DFT results

VNiCuZn [No. 99] was studied in r²SCAN, where its reflectivity at 450 nm equals 54 %, its reflectivity at 550 nm equals 54 %, its reflectivity at 633 nm equals 55 % and its reflectivity at 650 nm equals 56 %.